Calculations on the reaction O-H* + Ru(tmm)(CO)3 → O-Ru(CO)3(tmm·H)* (Ru(tmm)(CO)3 = tricarbonyl(trimethylenemethane)ruthenium) at a full inhibitor layer of pyridine (bound by pyridine + H* → C5H6N*; 1.4 per nm²) on amorphous TiO2 with 4.1 OH per nm² (1.46 nm² cell, gas at 10 Pa) with transition-state theory on r2SCAN+rVV10 (remark: not checked against measurements; a higher saddle may lie on the way; an unconfirmed saddle; one patch of a glass that a learned potential made; the product can fall back, so it assumes a further step that takes 1 s; the reference layer relaxed to a lower form; with estimated vibrations) yield a log10(r_net / s⁻¹) per site at 150 °C, competing reactions neglected of -9.3, a log10(r_net / s⁻¹) per site at 250 °C, competing reactions neglected of -10.2 and a log10(r_net / s⁻¹) per site at 350 °C, competing reactions neglected of -10.8.

Calculations on an added oxygen atom in amorphous W36Si14N50 (ensemble average over cells, no zero-point contribution) with r²SCAN (remark: not checked against measurements; for H in metallic glasses such barriers are mostly above the measured ones; a learned potential made the glass) yield a permeation activation energy EP per atom relative to O2 gas in its triplet state of -0.47 eV and a diffusion energy barrier of 3.76 eV.

Calculations on S-for-W substitution in a freestanding 2H-phase WS2 monolayer with HSE06 yield a thermodynamically stable charge state with the Fermi level at mid-gap of 0.00 e, a largest stable q (signed) of 1 e and a most negative stable charge state of -1 e.

With ωB97M-V//ωB97X-D3(BJ), we obtain for the gas-phase dissociative electron attachment e⁻ + Si(O)MeF → SiMeF + O⁻ (remark: not checked against measurements) a thermodynamic threshold (T = 0 K) of 4.66 eV.

With rev-vdW-DF2, we obtain for the reaction CHCCH* → CHCC* + H* on Co/Si-terminated CoSi2(110) a C-H bond length in the transition state (breaking bond) of 1.62 Å, a transition-state imaginary-mode wavenumber with immobile slab atoms, sign dropped of 837 1/cm, a Bader charge on the adsorbate in the transition state (net) of -1.53 e and a ZPE correction to the forward barrier of -0.15 eV.

Calculations on the fcc Ir(111) / 6.9 F atoms per nm² / fcc Ir(111) junction (listed from the bottom up, close-packed rows parallel, the two leads aligned) with LAK + Landauer transport (remark: the same calculation in r2SCAN missed its lab check on sharp joins of pure metals; an idealized interface; a lower structure may exist) yield an area-specific resistance of 0.858 fΩ m², an average electron reflection coefficient of 61.5 % and a ballistic Landauer conductance per unit area of 0.7168 ×10¹⁵ S/m².

Calculations on a Si atom (in ClSi; bonded to Cl, and to 3 Ru of the surface) of reacted SiH3Cl (split into ClSi (on Ru) and 3 × H (on Ru)) on clean Ru(0001) (at a coverage of 0.99/nm²) with PBEsol ΔSCF on r2SCAN+rVV10 geometries (remark: not checked against measurements; other products may be lower) yield a chemical shift of the silicon 2p3/2 binding energy relative to silicon bound to 3 H and Cl in SiH3Cl vapour, after adding the work function that the surface has before adsorption of -2.95 eV.

Calculations on SiCl3N(CH3)2 on the Si/Ti-terminated C54 TiSi2(131) surface (a < b < c setting) with rev-vdW-DF2 (remark: this method missed its lab check on binding energies) yield a harmonic Gibbs free energy of adsorption at 10 Pa and 200 °C of 0.26 eV, a harmonic Gibbs free energy of adsorption at 10 Pa and 300 °C of 0.55 eV and a harmonic Gibbs free energy of adsorption at 10 Pa and 400 °C of 0.84 eV.

Calculations on interstitial H in amorphous In-Ga-Zn oxide (In:Ga:Zn = 4:1:1) (174-atom sample no. 3) with r²SCAN (remark: a learned potential made the glass; not checked against measurements; the RPA puts such levels lower in energy) yield a level depth EC − ε(+1/-1) with each charge at its own most stable site (charge -1 limited to the hydride form) of -1.08 eV and a (+1/-1) charge transition level below the conduction band minimum, between the most stable site of each charge state of -1.08 eV.

Calculations on Mg/Hf co-substituted wurtzite GaN with cation-site fractions of 16.7% Mg and 16.7% Hf ((0001) film, +2% epitaxial strain, one Ga32Mg8Hf8N48 SQS supercell) with r2SCAN+rVV10 (remark: not checked against measurements) yield a piezoelectrically stiffened longitudinal sound velocity along the c axis of 6.30 km/s.

Calculations on one Cl atom replacing one O atom in amorphous In-Ga-Zn oxide (In:Ga:Zn atomic ratio 1:3:6) (threefold O site in the pristine host, with Ga at 1.82 Å and Zn at 1.87 and 1.94 Å) with DD-PBE0 (remark: a learned potential made the glass; not checked against measurements; one site in one model) yield an energy of the oxygen vacancy filling reaction with half a molecule of Cl2 (defect charge 0 unfilled and +1 filled, Fermi level at the conduction band minimum, negative if favoured) of -0.47 eV and an energy of the oxygen vacancy filling reaction with half a molecule of Cl2 (defect charge +2 unfilled and +1 filled, Fermi level at the conduction band minimum, negative if favoured) of -2.54 eV.

Calculations on hydrogen at an interstitial site near the junction of monoclinic-phase HfO2(001) and amorphous SiO2 (distance to interface 1 = 1.5 Å, in a-SiO2, CN(O) = 1 at q = +1, CN(Hf) = 1 and CN(Si) = 1 at q = -1) with r²SCAN (remark: one site in one model; the H stays a proton, with its electrons on the stack's own atoms; the same calculation in HSE06 missed its lab check) yield an effective Hubbard correlation energy U of the defect at charge 0 of -2.41 eV.

Calculations on the etch step (*O)4Si + HF(g) → (*O)3SiF + *OH (HF breaking the Si-O back bond) on bare α-quartz SiO2(0001), closed by siloxane bridges (periodic surface cell, 1.44 nm² in area) with RPBE//r2SCAN+rVV10 (remark: not checked against measurements) yield an energy of adsorption before the reaction step (negative if bound) of -0.04 eV and an energy change from the separated reactants to the product of 1.61 eV.

Calculations on gaseous WH2Cl (name: chlorodihydridotungsten) with ωB97X-D3(BJ) yield a vibrational zero-point energy of 0.355 eV.

With HISS, we obtain for the indium–vacancy pair in diamond cubic silicon [Fd-3m, cubic] (total magnetic moment 2 μB for q = -1 and 1 μB for q = -2) (remark: it has rearranged away from the named sites; the spin is unsure; such values missed their lab check) a vertical absorption energy for exciting an electron from the defect at charge -2 to the conduction band of 0.11 eV and a vertical luminescence energy for valence-band hole capture, initial defect charge -2 of 1.31 eV.

With transition-state theory on optB88-vdW//r2SCAN+rVV10, we obtain for the reaction O-H* + Ru(EtCp)(NC4H4) → O-Ru(EtCp)* + pyrrole (Ru(EtCp)(NC4H4) = (ethylcyclopentadienyl)(pyrrolyl)ruthenium) on Cu2O(100) with 5.6 bridging OH per nm² (a model of copper's native oxide) (1.43 nm² cell, gas at 10 Pa) (remark: r2SCAN+rVV10 missed its lab check on sticking probabilities; a higher saddle may lie on the way) a log10(r_net / s⁻¹) per site at 150 °C, competing reactions neglected of -3.0, a log10(r_net / s⁻¹) per site at 250 °C, competing reactions neglected of -2.7, a log10(r_net / s⁻¹) per site at 350 °C, competing reactions neglected of -2.4 and a log10(r_net / s⁻¹) per site at 450 °C, competing reactions neglected of -2.3.

With harmonic transition-state theory on rev-vdW-DF2, we obtain for Si2H6* dissociation to 2 SiH3* on the Mo(110) surface covered with 2.9 (CH3)3CN per nm² (slab area 1.75 × 10⁻¹⁴ cm² per cell) (remark: this method missed its lab check on clean surfaces' barriers; an adsorbed state may be short-lived; the path may rise further; only an estimate, as no saddle converged) a base-10 logarithm of the per-site reverse rate constant in s⁻¹ at 300 °C and unit coverages of -22.5.

Calculations on one Y atom on suspended single-layer 1H-WS2 with two vertically aligned S vacancies, one per face with r2SCAN+rVV10 (remark: not checked against measurements) yield a through-plane migration barrier across the sheet from the landing site of 6.04 eV.

Calculations on an O atom (bonded to 1 In and 3 Zn at 2.01 to 2.10 Å) in amorphous In-Zn oxide (In:Zn = 1:5) (defect-free, quenched sample 2) with r²SCAN (remark: such values missed their lab check; a learned potential made the glass) yield a ¹⁷O NMR quadrupolar coupling parameter C_Q of 3.17 MHz and an asymmetry parameter η of the electric field gradient tensor of 0.79.

Calculations on the gas-phase reaction Al(nBu)Cl2 → AlCl2 + nBu with a collision-limit estimate on ωB97M-V//PBE0-D3(BJ) (remark: not checked against measurements) yield a log10 of the upper limit to the high-pressure-limit rate constant (s⁻¹) at 200 °C of -18.1, a log10 of the upper limit to the high-pressure-limit rate constant (s⁻¹) at 300 °C of -11.4 and a log10 of the upper limit to the high-pressure-limit rate constant (s⁻¹) at 400 °C of -6.7.

Calculations on Zr5Al3C [P6_3/mcm, hexagonal] (crystal structure from r2SCAN) with r2SCAN+SOC + Boltzmann transport with a constant mean free path (remark: the same calculation in r2SCAN missed its lab check; so anisotropic that a polycrystal's value can lie far from the mean) yield an apparent carrier density 1/(e·abs(⟨RH⟩)) at 295 K of 2.87 ×10²² cm⁻³ and a 295 K Hall mobility per nm of MFP of 1.31 cm² V⁻¹ s⁻¹.

Calculations on an ordered monolayer of the thiol C4H10S (R-SH → RS* + ½ H2, R = butyl) on bare Co(0001) (4.76 molecules per nm², 1 per cell) with r2SCAN+rVV10 on rev-vdW-DF2 geometries (remark: not checked against measurements) yield an energy of reaction per attached molecule starting from the unfunctionalised substrate and the gas (negative if downhill) of -1.95 eV and a work function Φ of the uncoated substrate of 5.10 eV.

With r2SCAN + Boltzmann transport with a constant relaxation time, we obtain for BaCu2As2 [I4/mmm] (r2SCAN structure) (remark: this method missed its lab check on Hall coefficients for a constant mean free path) a 295 K ordinary Hall coeff. (low field, B along a, − for electrons, + for holes) of 2.97 ×10⁻¹⁰ m³/C, an ordinary part of the weak-field Hall coefficient at 295 K for H//c (RH < 0 if electron-like) of 0.922 ×10⁻¹⁰ m³/C and a direction-averaged initial slope dρ_H/dB of the ordinary Hall resistivity at 295 K (negative if electron-like) of 2.29 ×10⁻¹⁰ m³/C.

With r²SCAN, we obtain for Mg/Ta co-substituted wurtzite AlN with cation-site fractions of 16.7% Mg and 8.33% Ta ((0001) film, equibiaxial strain -1%, one SQS realization (Al36Mg8Ta4N48), single polarization domain) (remark: the same calculation in r2SCAN+rVV10 missed its lab check) a d33,eff of a clamped film along the film normal of 4.83 pm/V.

With r2SCAN-D4//ωB97X-D3(BJ), we obtain for the gas-phase ion-pair formation e⁻ + AlH2(OtBu) → AlH2⁻ + OtBu⁺ (rearranged) + e⁻ (remark: not checked against measurements) a thermodynamic threshold (T = 0 K) of 9.73 eV.

Calculations on gaseous Cr(PF3)3⁺ (sextet, cation of: tris(trifluorophosphine)chromium) with ωB97X-D3(BJ) yield a stockholder (Hirshfeld) charge on Cr of 0.27 e, a Hirshfeld charge on each trifluorophosphine ligand of 0.24 e, an integrated spin density on the Cr atom (Hirshfeld partitioning) of 4.50 and a Hirshfeld spin population on each trifluorophosphine ligand of 0.17.

Calculations on Pt2Al3 [P-3m1] (0.2 at.% excess Pt) with r2SCAN + transition-state theory with r2SCAN vibrations (remark: this method missed its lab check on diffusion in compounds; a lower path may exist) yield an Ea(Al, ⊥ c, 300 °C) for net transport, non-tracer of 1.98 eV, a base-10 logarithm of the in-plane (basal) diffusion coefficient of Al for net transport rather than tracer motion, in cm²/s, at 100 °C of -29.9, a base-10 logarithm of the in-plane (basal) diffusion coefficient of Al for net transport rather than tracer motion, in cm²/s, at 300 °C of -20.6, a base-10 logarithm of the in-plane (basal) diffusion coefficient of Al for net transport rather than tracer motion, in cm²/s, at 400 °C of -18.0, a pre-exponential factor of the net-transport (non-tracer) diffusion coefficient of Al in the basal plane of 0.0008 cm²/s and an activation volume for net-transport (non-tracer) diffusion of Al in the basal plane of 1.42 atomic volumes.

With r2SCAN+rVV10, we obtain for the reaction Si-O + H2 → Si-H + H-O of one molecule with one Si-O bond in PSG with a cation fraction P/(P + Si) of 1/9 (model Si32P4O74) (in the reactant complex for cleavage of one typical Si–O bond (length 1.62 Å, Si–O–Si angle 148°, Si center bound to 4 O, departing O to 2 Si)) (remark: the glass is a bond-switching model) a QTAIM charge of the attacked Si center of 3.28 e, a leaving O Bader charge of -1.65 e, a Bader charge q of the attacking H from the incoming molecule of -0.02 e and a Bader charge of the transferred hydrogen of 0.02 e.

With PBE0-D3(BJ)//ωB97X-D3(BJ), we obtain for the gas-phase ion-pair formation e⁻ + GeMe3F → GeMe2F⁺ + CH3⁻ + e⁻ (remark: not checked against measurements) a thermodynamic threshold (T = 0 K) of 10.47 eV.

Calculations on a free-standing (101) film of 6 cation layers cut from tetragonal (P42/nmc) HfO2 (indexed on a 3.6 × 3.6 × 5.2 Å cell, bare, doped with 1 La for Hf and 1 F for O per 45 Å² cell, dopants in the second cation layer) with PBEsol on r2SCAN+rVV10 geometries (remark: the same calculation in r2SCAN+rVV10 missed its lab check; the doped film is only metastable; the doped film is only metastable with the dopants in the middle) yield a segregation energy E_seg relative to the centre of the film (negative if favourable) of -0.510 eV per La.

With r2SCAN+rVV10 on rescaled PBEsol geometries, we obtain for the (7 7 -1) facet of Ag (silver) [Fm-3m, cubic] (vicinal to (110), no surface reconstruction) (remark: not checked against measurements) an electron work function of 4.19 eV.

With r²SCAN, we obtain for InP (indium phosphide) [F-43m, cubic] (pulled along [100] under a steady isostatic pressure of 8 GPa, otherwise free to deform, stress and strain zeroed after pressurization) (remark: past the first instability in r2SCAN) a σ_true (tension, ε = 20%) of 17.2 GPa, a σ_true (tension, ε = 22.5%) of 19.6 GPa, a σ_true (tension, ε = 25%) of 21.7 GPa, a σ_true (tension, ε = 27.5%) of 23.2 GPa, a σ_true (tension, ε = 30%) of 24.1 GPa and a σ_true (tension, ε = 32.5%) of 24.2 GPa.